Computed values

Within LAK on r2SCAN geometries, an O atom (bonded to 1 In and 3 Zn; 3.05 Å from the defect) at an O vacancy (charge +2; the missing O was bonded to 1 In and 2 Ga; nearest metals Ga at 2.4 Å, Zn at 2.7 Å, Ga at 2.7 Å, In at 2.8 Å and Zn at 2.8 Å) in amorphous InGaZnO4 (cooled at 3 K/ps) (remark: such values missed their lab check; a learned potential made the glass; the sign means little, as η is near 1) is found to have a quadrupole coupling C_Q of ¹⁷O of -3.13 MHz.